According to ωB97X-D3(BJ), the transition state of the gas-phase reaction HfCpCl3 + SiCl(OSiH3)3 → HfCl4 + Si(OSiH3)3(cyclo[CHCHCHCHCH]) (singlet path; second reactant: a molecular model of a chloride; surface modeled: silica) has a d(Si–C) of the forming bond of 2.15 angstrom and a Mayer bond order between the bond-forming Si and C atoms of 0.48.
At the r2SCAN+rVV10 level, a vacuum-separated ZrO2 (101) slab containing 5 cation planes and constructed from the tetragonal structure (space group P42/nmc) (indexed on a 3.6 × 3.6 × 5.2 Å cell, with 2 × (O replaced by NH) on each face per 45 Å² cell) (remark: not checked against measurements) shows a mean bond length in cation plane 1 from each surface, averaged over both sides of 2.189 angstrom, a mean bond length in cation plane 2 from each surface, averaged over both sides of 2.163 angstrom and a mean bond length in cation plane 3 from each surface, averaged over both sides of 2.164 angstrom.
According to PBEsol on r2SCAN+rVV10 geometries, perovskite CaTiO3 with 5 Sn for Ti in 8 formula units (one quasi-random cell, stress-free, space group P1, pseudocubic axes a ≤ b ≤ c) (remark: not checked against measurements) has an average calcium Born charge along a of 2.40 e, a bb component of the Born effective charge tensor averaged over Ca sites of 2.47 e, a mean Born effective charge Z*cc of Ca of 2.46 e, an average titanium Born charge along a of 6.06 e, a bb component of the Born effective charge tensor averaged over Ti sites of 5.53 e and a mean Born effective charge Z*cc of Ti of 5.88 e.
According to r2SCAN with semicore states, an O atom (bonded to 1 In, 1 Ga and 1 Zn at 1.80 to 2.09 Å) (the lower in coupling of 2 such) in a-InGaZnO (In:Ga:Zn = 2:2:1) (defect-free, quenched sample 4) (remark: such values missed their lab check; a learned potential made the glass) has a ¹⁷O NMR quadrupolar coupling parameter C_Q of 4.72 MHz.
At the r2SCAN-D4//ωB97X-D3(BJ) level, the gas-phase dissociative electron attachment e⁻ + Ru(EtCp)Me(CO)2 → Ru(EtCp)(CO)2⁻ + CH3 (remark: not checked against measurements) shows an Eth (thermochemical, 0 K) of 0.34 eV.
At the HSE06-D3(BJ)//r2SCAN+rVV10 level, SiH3Cl adsorbed on methylated amorphous SiO2 with 2.8 Si-CH3/nm² and 1.4 OH/nm² (model of SiOCH) (1.45 nm² cell) (remark: not checked against measurements; one patch of a glass that a learned potential made; the slab may have a lower form) shows an energy change on adsorption of the intact molecule (negative if bound) of -0.55 eV.
According to rev-vdW-DF2//r2SCAN+rVV10, the reaction SnH4(g) + H* → SnH3* + H2(g) (exchange with a surface group; the two bonds swap partners) at a surface Ge atom on H-covered Ge(110) (1.36 nm² cell) (remark: not checked against measurements) has a ΔE_ads before reaction (negative if bound) of -0.17 eV and an E(separated products, best site found) − E(separated reactants) of -0.63 eV.
At the ωB97M-V//ωB97X-D3(BJ) level, the gas-phase ion-pair process e⁻ + SiCl2(NCO) → SiCl2⁺ + NCO⁻ + e⁻ (remark: not checked against measurements) shows an Eth (thermochemical, 0 K) of 9.12 eV.
At the PBEsol ΔSCF on r2SCAN geometries level, C-site P complexed with a C interstitial in 4H-SiC (4H polytype, charge -1, on the C site with 4 Si at 1.88 to 1.90 Å, atom: Si with 3 C at 1.79 to 1.87 Å and 1 P at 2.16 Å, 2.2 Å from the defect) (remark: such values missed their lab check; the frozen core may make Si's shifts 10 to 20% too large) shows a Si 2p XPS chemical shift vs. the equivalent site in the defect-free crystal of -0.88 eV and a Si 2p core-level shift with respect to the site-averaged pristine bulk value of -0.86 eV.
According to transition-state theory on optB88-vdW//r2SCAN+rVV10, the reaction Zr(NMe2)4 → Zr(NMe2)3* + NMe2* (Zr(NMe2)4 = tetrakis(dimethylamido)zirconium) at a full inhibitor layer of acetylacetone (enol) (bound by Hacac → C5H7O2* + ½ H2; 2.7 per nm²) on clean W(110) (1.48 nm² cell, gas at 10 Pa) (remark: not checked against measurements; from a constrained structure, not a true saddle; the inhibitors move aside, over an unknown barrier; with estimated vibrations) has a decadic logarithm of the rate coefficient in s⁻¹ for reaction out of the adsorbed state at 250 °C of -13.4.
At the ωB97X-D3(BJ) level, gaseous SnMe3(OAc)⁺ (doublet, cation of: (acetato)trimethyltin) shows a shortest center-to-ligand Sn-C distance of 2.093 angstrom, a maximum centre-to-ligand Sn–C distance of 2.598 angstrom, a shortest center-to-ligand Sn-O distance of 2.105 angstrom, a maximum centre-to-ligand Sn–O distance of 2.151 angstrom, a θ_min(C–Sn–C) of 92 deg and a θ_max(C–Sn–C) of 136 deg.
At the RPBE level, a 4-atom In cluster on Ru(0001), with a quarter layer of O in hcp hollows (2×2) (lowest form found, unreacted with the surface) (remark: the same calculation in r2SCAN+rVV10 missed its lab check) shows a per-atom dissociation energy of the supported cluster into isolated adatoms of -0.05 eV, a detachment energy of one atom to an isolated adatom of -0.17 eV, a binding energy per atom relative to free atoms (positive = bound) of 2.33 eV and an E_frag (2 + 2 atoms, fragments adsorbed) of -0.18 eV.